Q: What does SevenNet-0 (machine-learned potential) give for Zn2SnSiO6 in R3?
A: The energy of formation is -1.78 eV/atom.